Simulation summary

MgCd₄SSe₄ (Imm2) by DD-RSH-CAM → computed electronic band gap 2.3 eV
LaInOSe₂ (Aem2) by DSH → computed electronic band gap 2.1 eV
ordered Ge₀.₅Si₀.₅O₂ (P222₁), in the unit cell of SnSiO₄ by HSE06 → computed electronic band gap 5.6 eV
C4Te6 (P21/c) by DSH → computed electronic band gap 1.0 eV
Sc₂ZnGeO₆ (R3) by HSE06 → computed electronic band gap 5.3 eV
ordered Sc₀.₇₅Al₀.₂₅N (Pm-3m), at 10 GPa by PBE0 → computed electronic band gap 2.0 eV
HgZrF₆ (R-3) by r²SCANh+SOC → computed electronic band gap 5.4 eV
ordered Ge₀.₆₂₅Si₀.₃₇₅ (Pm), under biaxial strain of +2.4% in the (001) plane by HSE06 (remark: doubtful) → computed electronic band gap 0.5 eV
Au₃AgZn₄ (R-3m), at 10 GPa by AM05 → computed electronic band gap 0.0 eV
Ca2AlTaO6 (R-3) by DD-r²SCANH → computed electronic band gap 6.9 eV
Zr2TiNbGe2 (P-4m2) by HSE06 → computed electronic band gap 0.0 eV
BaLaZn₂Si₂ (P-3m1), under biaxial strain of +1% in the (0001) plane by LDA → computed electronic band gap 0.0 eV